DFT results

CUBICON-type VNa3P3O9N was studied in r2SCAN+U, where its heat of formation equals -2.38 eV atom⁻¹.
Within r²SCAN, KGaS2O8 (C2/m, #12) is found to have a heat of formation of -1.78 eV atom⁻¹.